## C (Fd-3m), Be on C's site next to interstitial C, charge -1, spin 1/2, about C1 symmetry, nucleus: C with 3 C at 1.25 to 1.45 Å and 1 Be at 1.82 Å, part of the defect, 1.25 Å from the atom with the most spin
HSE06 results
remark: this charge is never the stable one
A_iso(¹³C): -29.3 MHz
axial component b of the carbon-13 hyperfine tensor (A∥ = a + 2b): -7.27 MHz
integrated spin magnetization in the atom's Voronoi volume: -0.034 electrons
net s-electron spin within the atom's projector augmented-wave sphere: -0.005 electrons
spin-up minus spin-down p occupation in the atom's PAW sphere: -0.042 electrons

## wurtzite AlN, Zr–N defect pair (Zr_Al–N_i), charge +1, spin 1/2, about C1 symmetry, nucleus: Al with 4 N at 1.86 to 1.91 Å, 2.42 Å from the atom with the most spin
DD-PBE0 on HSE06 geometries results
²⁷Al nuclear quadrupole coupling constant (NQCC): 11.8 MHz
integrated spin magnetization in the atom's Voronoi volume: 0.021 electrons

## ZrSiO4 (I41/amd), P on Si's site next to a vacancy of O, charge 0, spin 1/2, about Cs symmetry, nucleus: Zr with 7 O at 2.12 to 2.28 Å, 3.67 Å from the atom with the most spin
r2SCAN on HSE06 geometries results
remark: hardly checked against measurements for such a metal; the orbital term is left out, and may be large; the isotropic part lacks core polarization; in a test radical the isotropic part was over 25% off the all-electron value
⁹¹Zr anisotropic hyperfine coupling constant b (A∥ = a + 2b): 6.33 MHz

## Mo3Al (Pm-3n), free-standing 0.56 nm diameter [100] nanowire, 8 atoms per repeat, as Al2Mo6
RPBE on rescaled r2SCAN geometries results
remark: this method missed its lab check on elements' work functions
electron work function: 3.87 eV

## hydroxylated α-Al2O3(0001) termination with 15.3 μ-OH/nm², Al atom (in C3H8AlO2; bonded to 2 O, and to 3 O of the surface) of the adsorbed product of the step O-AlMe(OiPr)* + H2O → O-Al(OH)(OiPr)* + CH4 (earlier: AlMe2(OiPr) monomer binds at O-H and loses Me as CH4), coverage 0.73 × 10¹⁴ cm⁻²
PBEsol ΔSCF on r2SCAN+rVV10 geometries results
remark: its lab check passed, but had no case like this; the product may have lower forms
XPS chemical shift of Al 2p3/2 from the substrate component: 0.38 eV

## pristine palladium (111) substrate, N atom (in C6H18N3Si; bonded to 2 C and Si) of reacted SiH(NMe2)3 (split into C6H18N3Si (on Pd) and H (on Pd)), coverage 0.95 × 10¹⁴ cm⁻²
r2SCAN ΔSCF on r2SCAN+rVV10 geometries results
remark: not checked against measurements; other products may be lower
N 1s CLS (ref.: N bonded to 2 C and Si in SiH(NMe2)3 gas, WF of adsorbate-free surface added): -0.22 eV
initial-state part of the N 1s shift (relative to N bonded to 2 C and Si in gaseous SiH(NMe2)3, after adding the adsorbate-free surface's work function): 1.69 eV
final-state (screening) part of the N 1s shift (relative to N bonded to 2 C and Si in gaseous SiH(NMe2)3, after adding the adsorbate-free surface's work function): -1.91 eV

## HfSiO4 (I4_1/amd), Zn substituting for Hf, charge -1, spin 1/2, about Cs symmetry, nucleus: O with 1 Si at 1.62 Å, 1 Hf at 2.16 Å and 1 Zn at 2.16 Å, 2.59 Å from the atom with the most spin
DD-PBE0 on HSE06 geometries results
remark: this charge is never the stable one
¹⁷O A_iso: -11.6 MHz
uniaxial hyperfine constant b of the oxygen-17 nucleus (A∥ = a + 2b): -3.65 MHz
electric quadrupole interaction constant eQV_zz/h of O-17: 3.51 MHz
integrated spin magnetization in the atom's Voronoi volume: 0.019 electrons

## TiBr4 adsorbed on Al-terminated γ-TiAl(110) precovered with 3.7 CH3CH(CH2)CH3 per nm², 1.37 nm² cell
optB88-vdW//rev-vdW-DF2 results
remark: the same calculation in rev-vdW-DF2 missed its lab check on clean surfaces; the surface itself rearranges; the program warned about an electronic state; an adsorbed state may be short-lived; may include a further rebuilding of the surface
adsorption energy E_ads (negative = bound): -0.61 eV

## amorphous oxide of Ga and Zn in the atomic ratio 1:1, Zn atom (bonded to 4 O; 3.52 Å from the defect) at interstitial H (charge -1; as H on metal; nearest metals Zn at 1.6 Å, Ga at 1.8 Å, Zn at 2.4 Å, Ga at 3.0 Å and Zn at 3.1 Å)
HSE06 on r2SCAN geometries results
remark: such values missed their lab check; a learned potential made the glass; usually not the lowest form at this charge
C_Q(⁶⁷Zn): 22.3 MHz

## AuAl2 (Fm-3m)
r2SCAN results
Fermi-level density of states D(EF) of the bulk crystal: 0.292 states/(eV atom)

## amorphous oxide of In and Ga in the atomic ratio 2:1, O atom (bonded to 3 Ga; 3.92 Å from the defect) at interstitial H (charge -1; as H on metal; nearest metals In at 1.7 Å, In at 2.7 Å, In at 2.9 Å, In at 3.3 Å and In at 3.4 Å)
LAK on r2SCAN geometries results
remark: such values missed their lab check; a learned potential made the glass; usually not the lowest form at this charge; includes a lasting rearrangement of the glass
¹⁷O C_Q: 5.22 MHz

## the gas-phase ligand exchange Co(acac)2 + SiH(CH3)3 → CoH(acac) + Si(CH3)3(OC(CH3)(CHC(CH3)(O))), acac: acetylacetonate
ωB97M-V//ωB97X-D3(BJ) results
remark: not checked against measurements
298 K reaction enthalpy: 133.9 kJ mol⁻¹
Gibbs free energy of reaction at 100 °C and 1 bar: 118.5 kJ mol⁻¹
Gibbs free energy of reaction at 200 °C and 1 bar: 114.4 kJ mol⁻¹
Gibbs free energy of reaction at 300 °C and 1 bar: 110.2 kJ mol⁻¹
Gibbs free energy of reaction at 400 °C and 1 bar: 106.0 kJ mol⁻¹

## OH-covered a-InGaZnO4 with 6.9 OH sites per nm², reaction O-H* + InCp → O-In* + CpH (first ligand exchange), cell area 1.16 nm²
r2SCAN+rVV10 results
remark: this method missed its lab check on barriers; a higher saddle may lie on the way; one patch of a glass that a learned potential made
transition-state energy above the adsorbed reactants: 0.80 eV
transition-state energy relative to the separated reactants: -0.26 eV
reverse activation energy relative to the adsorbed products: 0.54 eV
effective activation barrier E_eff (maximum height of any state above any preceding state, desorption included): 0.83 eV

## amorphous In-Ga-Zn oxide (In:Ga:Zn = 5:1:3), Zn atom (bonded to 4 O; 3.15 Å from the defect) at an O vacancy holding one H (charge -1; as H on metal; the missing O was bonded to 4 In; nearest metals In at 1.7 Å, In at 1.8 Å, In at 2.2 Å, In at 2.4 Å and Zn at 3.2 Å)
r2SCAN results
remark: such values missed their lab check; a learned potential made the glass; it may ionize in a larger cell; metals trap two of the electrons, and in HSE06 such forms are almost never as stable as charge +1
C_Q(⁶⁷Zn): 15.7 MHz
asymmetry ηQ of the quadrupole coupling tensor: 0.47

## amorphous In-Ga-Zn-O (In:Ga:Zn = 1:3:6), O atom (bonded to 1 Ga and 2 Zn at 1.79 to 1.94 Å), pristine structure from quench run 6
LAK on r2SCAN geometries results
remark: such values missed their lab check; a learned potential made the glass
¹⁷O C_Q: -3.92 MHz

## orthorhombic antipolar ZrO2 (space group No. 61, Pbca) containing lanthanum on 6.25% and tantalum on 6.25% of its cation sites, epitaxial constraint: polar phase (001), biaxial strain +2%, orientation of lowest energy for this phase, 1 SQS, Zr28La2Ta2O64
r2SCAN+rVV10 results
remark: not checked against measurements
short lattice constant of the pseudocubic cell: 4.982 angstrom
intermediate-length cell edge in the pseudocubic setting: 5.199 angstrom
length of the longest pseudocubic cell edge: 5.396 angstrom